Computed values

[transition-state theory on rev-vdW-DF2//r2SCAN+rVV10] uncovered Ru(0001) surface, reaction OMe* + H* → MeOH (ligand's removal by adsorbed hydrogen; following MeOH → OMe* + H*), lateral cell area of 1.01 nm² (remark: not checked against measurements): log10 of the rate constant of crossing the barrier in s⁻¹ (100 °C) = -4.6, log10 of the rate constant of crossing the barrier in s⁻¹ (200 °C) = -0.7, log10 of the rate constant of crossing the barrier in s⁻¹ (300 °C) = 1.8, log10 of the rate constant of crossing the barrier in s⁻¹ (400 °C) = 3.6
[r2SCAN] O vacancy with added H near the amorphous HfO2/amorphous InGaZn4O7 interface, a-InGaZn4O7 side of interface 1, d = 1.8 Å (remark: one site in one model; shallow levels aren't counted; the passivant doesn't stay bonded at the defect): stable charge across the gap of amorphous InGaZn4O7 = 3 e
[r2SCAN+rVV10 with HSE06 band edges + a hydrogenic model with r2SCAN's band mass] wurtzite CdS, interstitial aluminum (remark: a lower state may be missing; the guest may have taken a host atom's site): transition level above valence band (+1/0) = 2.20 eV, transition level below conduction band (+1/0) = 0.03 eV
[r2SCAN ΔSCF on r2SCAN+rVV10 geometries] (0001)-oriented β-Si3N4 with surface concentrations of 6.0 × 10¹⁴ NH2/cm² and 6.0 × 10¹⁴ NH/cm², Hf atom (in Cl2H2HfN; bonded to N and 2 Cl, and to 4 N of the surface) of the adsorbed product of the step N-HfCl3* + NH3 → N-HfCl2(NH2)* + HCl (earlier: HfCl4 binds at N-H and loses Cl as HCl), coverage 0.67 × 10¹⁴ cm⁻² (remark: not checked against measurements; the product may have lower forms; less sure for a transition metal in a compound): core-level Hf 4f7/2 binding-energy shift (relative to Hf bonded to 4 Cl in gaseous HfCl4) = -4.35 eV, initial-state part of the Hf 4f7/2 shift (relative to Hf bonded to 4 Cl in gaseous HfCl4) = -3.03 eV, final-state (screening) part of the Hf 4f7/2 shift (relative to Hf bonded to 4 Cl in gaseous HfCl4) = -1.32 eV
[r2SCAN] Se at the Σ9 (221)[1-10] symmetric tilt grain boundary in fcc Cu, one solute atom per 0.77 nm² (remark: this method missed its lab check): segregation energy from a substitutional site in bulk Cu (negative if bound) (most stable site) = -0.64 eV
[ωB97M-V//r2SCAN+rVV10] amorphous Si2N2O with 1.7 NH2, 3.4 OH and 3.4 NH per nm², reaction O-H* + SiH4 → O-SiH3* + H2, 1.18 nm² cell (remark: not checked against measurements; its edge-sharing tetrahedra may be unusually reactive; one patch of a glass that a learned potential made; the slab has a lower form): reaction energy (from the separated reactants to the separated products) = -1.00 eV
[HSE06 on r2SCAN+rVV10 geometries] free-standing Hf0.5Zr0.5O2 slab (parent phase: tetragonal P42/nmc, orientation: (001), cation layers: 6), indexing cell: 3.6 × 3.6 × 5.2 Å, cation order: alternating Hf/Zr planes, H2O coverage: 4 per 26 Å² cell on each face (remark: not checked against measurements; the film left that phase as it relaxed, and what it became depends on the search; some molecules are loosely bound and turn easily; sensitive to the arrangement of H; the k-mesh can miss a band edge): ionisation energy (mean of both faces) = 8.04 eV, electron affinity (mean of both faces) = 2.21 eV, calculated band gap (counting any surface states) = 5.82 eV
[ωB97M-V//ωB97X-D3(BJ)] gas-phase dissociation NiCp(allyl) → NiCp + allyl (remark: not checked against measurements): bond dissociation energy at 0 K = 2.81 eV
[HSE06-D3//r2SCAN+rVV10] SiMe4 adsorbed on Si0.5Ge0.5(100)-(2×1), with one H on each dimer atom, adsorbed as the whole molecule, 0.82 per square nanometre (remark: not checked against measurements; one random arrangement of the alloy): adsorption energy (negative if bound) = -0.42 eV
[r2SCAN+rVV10] RP-phase Ca2HfO4, unstressed (remark: not checked against measurements): energy relative to 1 perovskite CaHfO3 + 1 rock-salt CaO = 310.8 meV per formula unit
[HSE06 on r2SCAN+rVV10 geometries] polar orthorhombic Pca2₁ HfO2 with Al on an Hf site paired with a vacant O site at the 180° domain wall on (100), with the tetragonal pattern reversed and the polar layers in register, charge +1, defect at (0, 0, 0) and (-0.25, -0.25, 0.25) of the non-polar parent's cell, 3-fold O site, one defect per 51 Å² of wall, wall moving with oxygen crossing the cation plane (remark: not checked against measurements): barrier for the same area of wall without the defect = 0.097 eV
[ωB97M-V/SMD//B3LYP-D4] first transition state in the aqueous cleavage of the Si-N bond of Si(NH2)3-NHSiH3 (a cluster model of silicon nitride) by water (helped by H2PO4⁻), 3 further explicit waters, etchant at 1 mol/L, associative path; at this point: Si-O forms: Si-N Wiberg bond order (bond to the leaving group) = 0.78, intrinsic atomic orbital charge on the central Si = 1.73 e, intrinsic atomic orbital charge on the leaving N = -1.21 e, Si-O Wiberg bond order (forming bond) = 0.20
[r2SCAN+rVV10] reconstructed, initially bare β-Ga2O3(010) surface with 7.3 HBr/nm² adsorbed, A = 1.37 nm² per surface cell (remark: a rebuilt layer, which a real surface needn't reach): highest occupied level of the slab's upper half (relative to vacuum) = -7.47 eV, lowest unoccupied level of the slab's upper half (relative to vacuum) = -4.49 eV
[PBEsol] one In adatom on the clean monoclinic HfO2(-111) surface, adsorption only, no surface reaction (remark: the same calculation in r2SCAN+rVV10 missed its lab check): binding energy against the free atom (positive if bound) = 1.42 eV
[PBEsol] 4-atom Ru cluster on TiN(111), with a full layer of O in the places of the next N, and H on one O in three, lowest-lying isomer found, unreacted with the support (remark: the same calculation in r2SCAN+rVV10 missed its lab check; rests on an intact structure that is metastable against reacting with the surface; a cluster reacted with the surface in this method; the flat form may be barely stable, or a saddle; its magnetic state differs between methods; an idealized termination): binding energy per atom against isolated adatoms (positive if bound) = 1.45 eV, energy to detach one atom as an isolated adatom = 2.82 eV, energy per atom relative to the bulk metal = 3.54 eV, binding energy per atom against free atoms (positive if bound) = 4.23 eV, energy to split into adsorbed clusters of 2 and 2 atoms = 3.87 eV
[LAK on r2SCAN geometries] low-density a-InGaZnO4 model with ρ = 4.75 g·cm⁻³, Zn atom (neighbours O at 1.92, 1.94, 1.95 and 2.25 Å; H at 1.78 Å; nearest metal Zn at 2.92 Å; 1.78 Å from the defect) at interstitial H (charge 0; as H on metal; nearest metals Zn at 1.8 Å, Zn at 1.8 Å, In at 2.7 Å, Ga at 2.9 Å and In at 3.1 Å) (remark: a learned potential made the glass; the structure isn't a minimum in HSE06; this form is never the stable one in HSE06): net s spin on the atom (in its PAW sphere) = -0.014 electrons, net p spin on the atom (in its PAW sphere) = -0.006 electrons, net d spin on the atom (in its PAW sphere) = 0.093 electrons
[binary-encounter-Bethe (BEB) theory on Hartree-Fock orbitals with an ωB97M-V threshold] gaseous CuCl, name: copper monochloride (remark: not checked against measurements; Hartree-Fock's electronic state may differ from DFT's): total electron-impact ionization cross section at 12 eV = 0.533 Å², total electron-impact ionization cross section at 15 eV = 1.44 Å², total electron-impact ionization cross section at 20 eV = 2.89 Å², total electron-impact ionization cross section at 30 eV = 4.71 Å², total electron-impact ionization cross section at 50 eV = 6.29 Å², total electron-impact ionization cross section at 70 eV = 6.72 Å²
[r2SCAN] a-GaZnO (Ga:Zn = 1:5), O atom (neighbours Zn at 1.91 Å (which has 3 O), Zn at 2.01 Å (4 O), Zn at 2.05 Å (4 O), Zn at 2.08 Å (4 O); 3.82 Å from the defect) at an O vacancy holding one H (charge 0; as H on metal; the missing O was bonded to 5 Zn; nearest metals Zn at 2.0 Å, Zn at 2.2 Å, Zn at 2.2 Å, Zn at 2.4 Å and Zn at 2.4 Å) (remark: not checked against measurements; a learned potential made the glass; it may ionize in a larger cell; this form is never the stable one in HSE06): isotropic ¹⁷O hyperfine coupling = -48.1 MHz, principal ¹⁷O hyperfine value (smallest in size) = -37.8 MHz, principal ¹⁷O hyperfine value (middle in size) = -38.1 MHz, principal ¹⁷O hyperfine value (largest in size) = -68.4 MHz
[HSE06-D3(BJ)//r2SCAN+rVV10] clean Si(001)-2x1, one P in the nearest non-bonded like site of the top layer, reaction AsH3(g) → AsH2* + H* (dissociative adsorption) at the two atoms of one dimer (bare Si and bare Si), lateral cell area of 2.36 nm² (remark: r2SCAN+rVV10 missed its lab check on barriers): transition-state energy (relative to the separated reactants) = -0.52 eV, reverse barrier = 2.14 eV
[r2SCAN] amorphous mixed oxide of indium, gallium and zinc in the atomic proportions 5:1:6, O atom (bonded to 2 In and 2 Zn; 3.14 Å from the defect) at an O vacancy (charge 0; the missing O was bonded to 1 In and 3 Zn; nearest metals In at 1.5 Å, Zn at 1.8 Å, Zn at 1.9 Å, Zn at 2.6 Å and Zn at 3.0 Å) (remark: not checked against measurements; a learned potential made the glass; with the core hole its sign may differ): initial-state O 1s binding-energy shift (relative to its element's mean in the defect-free film) = 0.13 eV, initial-state O 1s binding-energy shift (relative to the same atom without the defect) = -0.31 eV
[rev-vdW-DF2] C2H5 adsorbed on Si-terminated C54-TiSi2(111): net Bader charge on the adsorbate = -0.64 e, work function change on adsorption (one adsorbate per 1.36 nm²) = -0.29 eV, highest harmonic wavenumber of the adsorbate = 3006 cm-1
[r2SCAN+rVV10] Mo adatom on free-standing 1L 1H-WSe2 with one V_W point defect, at the site where it settles coming from above (remark: this method missed its lab check): height above the sheet's mid-plane = 2.42 Å
[LAK on r2SCAN geometries] a-InGaO (In:Ga = 3:1), Ga atom (bonded to 4 O at 1.86 to 1.97 Å), melt-quench model no. 2, without defects (remark: such values missed their lab check; a learned potential made the glass; the sign means little, as η is near 1): quadrupole coupling C_Q of ⁷¹Ga = 30.2 MHz
[HSE06-D3(BJ)//r2SCAN+rVV10] 2×1 reconstruction of the clean Ge(001) surface, reaction P (second layer) + Ge (top layer) → P (top layer) + Ge (second layer) (direct exchange between the top two layers; the two bonded atoms swap places directly, with no adatom or vacancy to help), lateral cell area of 2.56 nm² (remark: not checked against measurements; its electronic state is in doubt): reaction energy = -0.21 eV, reaction energy (to the product, at the best site found) = -0.29 eV
[r2SCAN+rVV10] (001) face of silicon (2×1 structure, rest of the surface covered with H), band of the symmetric Ge-H stretch of GeH3 bonded to Ge (one mode per cell) at the reacting site after the step GeH4(g) → GeH3* + H* (at the two atoms of one dimer (bare Si and bare Ge)), A_cell = 2.4 nm² (remark: the product may have lower forms): mean length of the stretching bonds = 1.530 Å, Cartesian force constant between the bond's two atoms (along the bond) = 15.7 eV/Å²
[r2SCAN-D4//ωB97X-D3(BJ)] gas-phase ion-pair formation e⁻ + BCl(NMe2)2 → BCl(NMe2)⁺ + NMe2⁻ + e⁻ (remark: not checked against measurements): thermochemical threshold energy at 0 K = 10.50 eV
[rev-vdW-DF2] Al(CH3CH(CH2)CH3)2Cp adsorbed on Al-terminated θ-CuAl2(001) (remark: this method missed its lab check): formation energy (against Al(CH3CH(CH2)CH3)2Cp(g)) = -1.26 eV, formation energy (against Al(s), CH4(g) and H2(g)) = 9.63 eV
[rev-vdW-DF2] amorphous SiO2 surface carrying 4.1 × 10¹⁴ OH/cm², band of the scissor of CH2 bonded to C and N (mixed with the antisymmetric deformation of CH3 bonded to N; antisymmetric deformation of CH3 bonded to C; the lower in wavenumber of 2 such; one mode per cell) at the reacting site after the step O-H* + Hf(NEtMe)4 → O-Hf(NEtMe)3* + HNEtMe, A_cell = 1.5 nm² (remark: not checked against measurements; one small patch, and a learned potential made the glass; the product may have lower forms): infrared intensity (per cell, field normal to the surface) = 1.8 km/mol
[r2SCAN-D4/SMD//B3LYP-D4 with no outer waters] the aqueous equilibrium [Sn(H2O)5]²⁺ + C2H3O2⁻ ⇌ [Sn(C2H4O2)(OH)(H2O)2]⁺ + 2 H2O, ligand, in any protonation state: acetate (remark: the same calculation in ωB97M-V/SMD missed its lab check; the method's mean absolute error on like measurements is 8.8 log units): log10 of the binding constant at 25 °C = 11.1
[r2SCAN+rVV10] one In atom on a free-standing h-BN sheet, one layer thick, with a 21.8° grain boundary built from 5-7 dislocation cores with B-B bonds, landing site for approach from below (remark: this method missed its lab check): height above the sheet's mid-plane = -2.39 Å
[DD-PBE0 + transition-state theory with r2SCAN prefactors] interstitial hydrogen in amorphous indium gallium zinc oxide (In:Ga:Zn = 2:1:1), 171-atom supercell, sample 6 (remark: a learned potential made the glass; the activation energy is too high, to judge by measurements): activation energy of the defect's diffusivity (charge +1, 100 to 400 °C) = 1.20 eV, log10 of the diffusivity's Arrhenius prefactor in cm²/s (charge +1, 100 to 400 °C) = -1.3
[detailed balance with unit sticking on rev-vdW-DF2] C2H4* on Ir(211) (remark: this method missed its lab check on binding energies): log10 of the desorption rate constant in s⁻¹ (200 °C) = -4.3, log10 of the desorption rate constant in s⁻¹ (300 °C) = -0.7, log10 of the desorption rate constant in s⁻¹ (400 °C) = 1.8